At the HSE level, nitrogen on oxygen's site with extra fluorine near the interface of amorphous SiO₂ on amorphous InGaZnO₄, model 2 (1.5 Å from interface 1 on the amorphous InGaZnO₄ side) (remark: one site in one model; its depth differs with its charge) shows a spin-only total magnetic moment of the supercell, charge state +4 of 0.00 Bohr magnetons. According to HSE, interstitial O atom in the vicinity of the a-Al₂O₃/a-InGaZnO₄ interface (at a depth of 5.0 Å in amorphous Al₂O₃ from interface 2, bonded to 2 Al + 1 O for q = 0 and to 3 Al for q = -2) (remark: one site in one model) has a spin-only total magnetic moment of the supercell, charge state -1 of 1 Bohr magnetons, a length of the shortest bond formed by the O atom, with Al, charge state -1 of 1.751 Å, an atomic charge of O in the intrinsic atomic orbital basis, charge state -1 of -0.92 e and a Hirshfeld spin moment of the O atom carrying the most spin, charge state -1 of 0.56 Bohr magnetons. According to HSE, a Si dangling bond (backed by three O) with added OH near the interface of SiO2 on Si(001) (3.1 Å from interface 1 on the amorphous SiO₂ side) (remark: one site in one model) has a spin-only total magnetic moment of the supercell, charge state 0 of 0.00 Bohr magnetons. At the HSE level, hydrogen interstitial near the interface of nitrided SiO₂ on polar 4H-SiC surfaces (d = 3.5 Å into a-SiO₂ from interface #1, 4H-SiC(0001) (Si face)/SiO₂ (nitrided), CN = 1 (to C) for q = +1, CN = 1 (to Si) for q = -1) (remark: one site in one model) shows a spin-only total magnetic moment of the supercell, charge state 0 of 1 Bohr magnetons, an atomic charge of H in the intrinsic atomic orbital basis, charge state 0 of 0.00 e and a Hirshfeld spin moment of the H atom carrying the most spin, charge state 0 of 0.86 Bohr magnetons. At the HSE level, vanadium on W's site in free-standing monolayer 2H-WSe2 (remark: such sites, shapes and spins missed their lab check) shows a total magnetic moment (spin only) in charge state -1 of 0.0 Bohr magnetons, a nearest-neighbour V–Se distance in charge state -1 of 2.47 Å and a Bader (QTAIM) charge of the V atom, q = -1 of 1.30 e.